Simulation summary

PBE+D3(BJ) predicts that Na2CuF4 (space group P21/c) has an effective mass of electrons of 4.13 mₑ.
PBE gives cubic BaZrO3 (space group Pm-3m) (-1.6% uniaxial strain along [110]) an effective mass of electrons of 0.49 mₑ.
PBEsol gives CaCdAsI (space group Pmm2) (on the lattice of CaMgAsI) an effective mass of electrons of 0.21 mₑ.
PBE predicts that Zr3Si3N8 (space group P-6) (on the lattice of Ge3Si3N8) has an effective mass of electrons of 0.48 mₑ.
PBE gives ordered Hf0.5Zr0.5O2 (space group Pmmn) (+1.6% biaxial strain in the (001) plane, other dimensions held) an effective mass of electrons of 0.95 mₑ.
PBEsol gives ScAlO3 (space group R3c) (remark: doubtful) an effective mass of electrons of 2.76 mₑ.
PBE predicts that CdZn2Te3 (space group Cm) (Cm order with 44% unlike pairs) has an effective mass of electrons of 0.07 mₑ.
LDA predicts that ordered CdTe0.75Se0.25 (space group P-43m) has an effective mass of electrons of 0.04 mₑ.
PBEsol predicts that MgZn4S4Se (space group R3m) (-0.75% biaxial strain in the (10-10) plane) has an effective mass of electrons of 0.17 mₑ.
PBE predicts that Li5TaO5 (space group C2/m) (+1.6% uniaxial strain along [100], other dimensions held) (remark: doubtful) has an effective mass of electrons of 0.99 mₑ.
PBEsol gives NiWO4 (space group P2/c) (-2.4% uniaxial strain along [001]) an effective mass of electrons of 0.96 mₑ.
PBE predicts that GeSi2 (space group I-4m2) (-1% uniaxial strain along [001]) has an effective mass of electrons of 0.28 mₑ.
r2SCAN gives ordered Sn0.1Si0.4Ge0.5 (space group I-4) (+0.8% uniaxial strain along [001]) an effective mass of electrons of 0.26 mₑ.
WC predicts that ZrSn3S8 (space group R-3m) has an effective mass of electrons of 0.52 mₑ.
r2SCAN gives ordered Ga0.25Al0.75N (space group Cm) an effective mass of electrons of 0.28 mₑ.
PBEsol predicts that MgCdZn2S4 (space group Amm2) has an effective mass of electrons of 0.17 mₑ.
LDA predicts that WMoSe2Te2 (space group P-6m2) has an effective mass of electrons of 0.65 mₑ.
PBE predicts that ordered Mg0.75Zn0.25O (space group Pm-3m) (+1.5% shear strain between [001] and [110]) has an effective mass of electrons of 0.26 mₑ.
GLLB-SC predicts that SnGe2Si3N8 (space group Pm) (+3.6% biaxial strain in the (001) plane) has an effective mass of electrons of 0.33 mₑ.
PBE gives ScInSi2O7 (space group C2/m) an effective mass of electrons of 0.49 mₑ.
r2SCAN gives BiSbS3 (space group C2) (+2.4% biaxial strain in the (100) plane) an effective mass of electrons of 0.49 mₑ.
PBEsol predicts that β-Mg3As2 (space group P-3m1) (-2% biaxial strain in the (10-10) plane) has an effective mass of electrons of 0.32 mₑ.
optB88-vdW gives La2NiAlO6 (space group C2/m) (remark: doubtful: the gap is so narrow that the bands may be inverted) an effective mass of electrons of 1.41 mₑ.
PBE gives Sn3SiC4 (space group P-43m) (+1% biaxial strain in the (001) plane, other dimensions held) (remark: doubtful: the k-points may have missed a band edge, or a crossing of bands) an effective mass of electrons of 0.44 mₑ.